Calculated properties

We ran r2SCAN+rVV10 on GeCl4 on clean Ru(0001) (coverage 0.99 per nm², reacted: split into GeCl (on Ru) and 3 × Cl (on Ru), 3 Ge-Cl bonds opened) and found that its QTAIM net charge on the adsorbate's original atoms is -1.35 e and its work function change upon adsorption is 0.18 eV.

We ran r2SCAN+rVV10 on SiCl2/α-Al2O3(0001) (clean surface) (coverage 0.73 per nm², reacted: split into Si (on O) and 2 × Cl (on Al), 2 Si-Cl bonds opened) and found that its QTAIM net charge on the adsorbate's original atoms is 0.03 e and its shift in the local vacuum level above the surface upon adsorption is 1.55 eV.

We ran r2SCAN+rVV10 on ClF3 on clean W(110) (coverage 0.88 per nm², reacted: split into Cl (on W) and 3 × F (on W), 3 Cl-F bonds opened) and found that its QTAIM net charge on the adsorbate's original atoms is -2.84 e and its work function change upon adsorption is -0.14 eV.

We ran r2SCAN+rVV10 on HF on the rutile GeO2 (110) surface, bare (coverage 0.93 per nm², reacted: split into F (on Ge) and H (on O), 1 F-H bond opened) and found that its QTAIM net charge on the adsorbate's original atoms is -0.09 e and its shift in the local vacuum level above the surface upon adsorption is -0.09 eV.

We ran r2SCAN+rVV10 on HBr adsorbate on a bare silicon (100) substrate, p(2×2) buckled-dimer surface (coverage 0.85 per nm², reacted: split into Br (on Si) and H (on Si), 1 Br-H bond opened) and found that its QTAIM net charge on the adsorbate's original atoms is -1.35 e and its shift in the local vacuum level above the surface upon adsorption is 0.06 eV.

When SiH4 adsorbed on bare TiN(111), ending in Ti (coverage 1.08 per nm², reacted: split into SiH2 (on Ti) and 2 × H (on Ti), 2 Si-H bonds opened) is calculated with r2SCAN+rVV10 (remark: the slab's magnetism is unchecked; the slab's magnetism is probably much exaggerated), the QTAIM net charge on the adsorbate's original atoms is -2.45 e, the work function change upon adsorption is -0.08 eV and the unsigned net spin moment of the adsorbate by Hirshfeld population analysis is 0.01 μB.

We ran r2SCAN+rVV10 on trisilylamine adsorbed on bare RuAl(110) (coverage 1.00 per nm², reacted: split into Si3NH4 (on Al and Ru) and 5 × H (on Ru), 5 Si-H bonds opened) and found that its QTAIM net charge on the adsorbate's original atoms is -1.75 e and its work function change upon adsorption is 0.30 eV.

We ran r2SCAN+rVV10 on SiH3(NEt2) adsorbed on bare Ir(111) (coverage 0.98 per nm², reacted: split into SiC4H10N (on Ir) and 3 × H (on Ir), 3 Si-H bonds opened) and found that its QTAIM net charge on the adsorbate's original atoms is 1.19 e and its work function change upon adsorption is -1.31 eV.

We ran r2SCAN+rVV10 on HBr adsorbed on bare amorphous InGaZnO4 (coverage 0.86 per nm², reacted: split into Br (on Zn) and H (on O), 1 Br-H bond opened) (remark: one small patch, and a learned potential made the glass) and found that its QTAIM net charge on the adsorbate's original atoms is 0.07 e and its shift in the local vacuum level above the surface upon adsorption is -0.12 eV.